Calculated properties

Crystal & Symmetry & Theory & Remark & ΔH_mix relative to MnNiAl2 (P4/mmm) and CoNiAl2 (P4/mmm) [meV atom⁻¹] \\
\hline
Al4CoMnNi2 & P4/mmm, No. 123 & RPA@PBEsol & doubtful: it includes the strain energy of another functional's geometry & 19.81 \\